Computed values

LaNi2Rh2Ge in Cmmm was studied in r²SCAN, where its net magnetic moment equals 0.00 μB/atom.

K2LaNb2O7 in No. 139 was studied in r²SCAN, where its net magnetic moment equals 0.00 μB/atom.